Compound & Space group & System & Functional & Remark & top zone-centre optical mode [cm⁻¹] \\
\hline
Ni3Si & Pm-3m & - & rev-vdW-DF2 & without LO-TO splitting & 326 \\
monoclinic MgBe$_2$SeS$_2$ & Cc, No. 9 & ε = +2.4% along [001], all other strain components zero & GGA-PBEsol & without LO-TO splitting & 549 \\
trigonal Cd$_3$Zn$_3$S$_2$Se$_4$ & P3m1, No. 156 & [1-100] axis strained uniaxially by -0.8% & Stillinger-Weber (force field) & without LO-TO splitting & 422 \\
tetragonal Mg$_4$IrCu$_3$ & P4/mmm, No. 123 & - & PET-MAD-S 1.6 (machine-learned potential) & without LO-TO splitting & 334 \\